First-principles data

Task: estimate the revTPSS result for Ti5TaSiC3 (P3m1).
Answer: enthalpy of formation -0.59 eV/atom

Q: What does HSE06 hybrid DFT give for Lu4InGaN2 (P-6m2)?
A: The enthalpy of formation is -1.13 eV/atom.

Task: estimate the DFT (PBEsol) result for Rh4Ni3 (Cm).
Answer: enthalpy of formation 0.04 eV/atom

Q: What does MACE-MPA-0 (machine-learned potential) give for NiAg7 (Fm-3m)?
A: The enthalpy of formation is 0.10 eV/atom.